{"compound": "Ba₂Ag₂AsP", "space_group": "P6̄m2, #187", "system": "n-type conduction", "method": "HSE06+SOC", "Seebeck coefficient at 600 K (doping 1e+18 per cm³) [μV/K]": -667, "Seebeck coefficient at 600 K (doping 1e+19 per cm³) [μV/K]": -473, "Seebeck coefficient at 600 K (doping 1e+20 per cm³) [μV/K]": -281, "Seebeck coefficient at 600 K (doping 1e+21 per cm³) [μV/K]": -120}